DFT results

LiAg3Ru2O6 (C2/m)
functional: PBEsol+DMFT
largest persistent d-electron local moment in the paramagnet: 1.603 Bohr magnetons
largest instantaneous d-shell magnetic moment: 2.018 Bohr magnetons

Mn3Ni(100) (I4/mmm), 3.5 Å thick film
functional: PBEsol+DMFT
largest persistent d-electron local moment in the paramagnet: 3.832 Bohr magnetons
largest instantaneous d-shell magnetic moment: 3.919 Bohr magnetons

MoCrC2 (P-3m1), neutral V_{Cr} (site 2 of 2), 32-atom supercell
functional: PBEsol+DMFT
largest persistent d-electron local moment in the paramagnet: 0.324 Bohr magnetons
largest instantaneous d-shell magnetic moment: 1.911 Bohr magnetons

PdCr2Te4 (I41/amd), Pb_{Cr}, 1-in-8 replacement
functional: PBEsol+DMFT
largest persistent d-electron local moment in the paramagnet: 3.193 Bohr magnetons
largest instantaneous d-shell magnetic moment: 3.437 Bohr magnetons

TiCoSi (P-62m), Mn_{Ti}, 16.7% Mn doping
functional: PBEsol+DMFT
largest persistent d-electron local moment in the paramagnet: 2.030 Bohr magnetons
largest instantaneous d-shell magnetic moment: 2.656 Bohr magnetons

Pt2PdNi6 (P42/mnm)
functional: PBEsol+DMFT
largest persistent d-electron local moment in the paramagnet: 0.385 Bohr magnetons
largest instantaneous d-shell magnetic moment: 1.058 Bohr magnetons

Na2PbMnCl6 (R3), neutral Cl_{i}, 30-atom supercell
functional: PBEsol+DMFT
largest persistent d-electron local moment in the paramagnet: 4.869 Bohr magnetons
largest instantaneous d-shell magnetic moment: 4.882 Bohr magnetons

GeTiTe3, sheet
functional: PBEsol+DMFT
largest persistent d-electron local moment in the paramagnet: 0.560 Bohr magnetons
largest instantaneous d-shell magnetic moment: 1.606 Bohr magnetons

Cs2TlMnCl6(110) (Fm-3m), 11.2 Å thick film
functional: PBEsol+DMFT
largest persistent d-electron local moment in the paramagnet: 4.781 Bohr magnetons
largest instantaneous d-shell magnetic moment: 4.803 Bohr magnetons

Fe9Ge (C2/m)
functional: PBEsol+DMFT
largest persistent d-electron local moment in the paramagnet: 2.242 Bohr magnetons
largest instantaneous d-shell magnetic moment: 2.562 Bohr magnetons

Fe2NiAs (I4/mmm)
functional: PBEsol+DMFT
largest persistent d-electron local moment in the paramagnet: 2.047 Bohr magnetons
largest instantaneous d-shell magnetic moment: 2.453 Bohr magnetons

MnZnCr4S8 (F-43m), neutral S vacancy (next to 3 Cr and 1 Zn), 28-atom cell
functional: PBEsol+DMFT
largest persistent d-electron local moment in the paramagnet: 4.691 Bohr magnetons
largest instantaneous d-shell magnetic moment: 4.726 Bohr magnetons

CdCo2F6(10-10) (P-31m), 13.4 Å thick film
functional: PBEsol+DMFT
largest persistent d-electron local moment in the paramagnet: 2.945 Bohr magnetons
largest instantaneous d-shell magnetic moment: 2.957 Bohr magnetons

BaPdSbO6(11-20) (P312), 5.3 Å thick film
functional: PBEsol+DMFT
largest persistent d-electron local moment in the paramagnet: 0.158 Bohr magnetons
largest instantaneous d-shell magnetic moment: 1.208 Bohr magnetons
quasiparticle mass renormalisation: 1.091

Y3Pt2AuZn3 (P31m), Mn substituting for Pt, 1 in 6
functional: PBEsol+DMFT
largest persistent d-electron local moment in the paramagnet: 3.238 Bohr magnetons
largest instantaneous d-shell magnetic moment: 3.422 Bohr magnetons

Zr6VSb2 (P31m), Pb_{Sb}, 1-in-6 replacement
functional: PBEsol+DMFT
largest persistent d-electron local moment in the paramagnet: 0.278 Bohr magnetons
largest instantaneous d-shell magnetic moment: 1.928 Bohr magnetons

CrCoB (Fmmm)
functional: PBEsol+DMFT
largest persistent d-electron local moment in the paramagnet: 0.324 Bohr magnetons
largest instantaneous d-shell magnetic moment: 1.899 Bohr magnetons

Y2Ni4GeAs3 (P-4m2), neutral Ni vacancy (site 1 of 3), 30-atom cell
functional: PBEsol+DMFT
largest persistent d-electron local moment in the paramagnet: 0.071 Bohr magnetons
largest instantaneous d-shell magnetic moment: 0.988 Bohr magnetons

ScZnRhO4 (Imma)
functional: PBEsol+DMFT
largest persistent d-electron local moment in the paramagnet: 0.000 Bohr magnetons
largest instantaneous d-shell magnetic moment: 1.024 Bohr magnetons

SrRuFeO6 (P312)
functional: PBEsol+DMFT
largest persistent d-electron local moment in the paramagnet: 2.891 Bohr magnetons
largest instantaneous d-shell magnetic moment: 3.136 Bohr magnetons

FeCoPt2(100) (I4/mmm), 3.8 Å thick film
functional: PBEsol+DMFT
largest persistent d-electron local moment in the paramagnet: 2.937 Bohr magnetons
largest instantaneous d-shell magnetic moment: 3.060 Bohr magnetons

cation-ordered rock-salt lithium orthoniobate, Mn_{Li}, 1-in-12 replacement
functional: PBEsol+DMFT
largest persistent d-electron local moment in the paramagnet: 4.649 Bohr magnetons
largest instantaneous d-shell magnetic moment: 4.690 Bohr magnetons

TiMn2Al (Fm-3m), (110) surface, 8.3 Å film
functional: PBEsol+DMFT
largest persistent d-electron local moment in the paramagnet: 2.840 Bohr magnetons
largest instantaneous d-shell magnetic moment: 3.180 Bohr magnetons

Co6BGe2 (P-62m), neutral Co_{Ge}, 27-atom supercell
functional: PBEsol+DMFT
largest persistent d-electron local moment in the paramagnet: 0.750 Bohr magnetons
largest instantaneous d-shell magnetic moment: 1.602 Bohr magnetons

Mo2RhPt (P4/mmm)
functional: PBEsol+DMFT
largest persistent d-electron local moment in the paramagnet: 0.130 Bohr magnetons
largest instantaneous d-shell magnetic moment: 1.771 Bohr magnetons

rhombohedral LaNiO3, Pb_{Ni}, 1-in-8 replacement
functional: PBEsol+DMFT
largest persistent d-electron local moment in the paramagnet: 1.058 Bohr magnetons
largest instantaneous d-shell magnetic moment: 1.516 Bohr magnetons

Fe3Pt2Pd(001) (P2/m), 13.0 Å thick film
functional: PBEsol+DMFT
largest persistent d-electron local moment in the paramagnet: 2.852 Bohr magnetons
largest instantaneous d-shell magnetic moment: 2.984 Bohr magnetons

MoAl (Fd-3m), Ge substituting for Al, 1 in 16
functional: PBEsol+DMFT
largest persistent d-electron local moment in the paramagnet: 0.067 Bohr magnetons
largest instantaneous d-shell magnetic moment: 1.729 Bohr magnetons

CrIr7 (Fm-3m), Au_{Ir} (next to 12 Ir), 1-in-28 replacement
functional: PBEsol+DMFT
largest persistent d-electron local moment in the paramagnet: 1.270 Bohr magnetons
largest instantaneous d-shell magnetic moment: 2.406 Bohr magnetons

TiAlO3 (Pnma)
functional: PBEsol+DMFT
largest persistent d-electron local moment in the paramagnet: 0.971 Bohr magnetons
largest instantaneous d-shell magnetic moment: 1.320 Bohr magnetons

Pb2VO2F5 (P-1)
functional: PBEsol+DMFT
largest persistent d-electron local moment in the paramagnet: 0.000 Bohr magnetons
largest instantaneous d-shell magnetic moment: 1.441 Bohr magnetons

Co3Pt2Pd2Ni (P-4m2)
functional: PBEsol+DMFT
largest persistent d-electron local moment in the paramagnet: 1.772 Bohr magnetons
largest instantaneous d-shell magnetic moment: 1.966 Bohr magnetons